DFT results

TASK run on O vacancy near the SiO2/Si0.75Ge0.25(110) interface, with Si0.75Ge0.25 strained to Si, site in the amorphous SiO2 film, 5.5 Å off interface 2, CN = 2 (Si) (remark: one site in one model; one charge is only metastable; not converged with the cell's size; the same calculation in HSE06 missed its lab check) finished: thermodynamic charge transition level ε(+2/+1) referenced to the Si0.75Ge0.25 valence band maximum = -0.94 eV, thermodynamic charge transition level ε(+2/0) referenced to the Si0.75Ge0.25 valence band maximum = -1.51 eV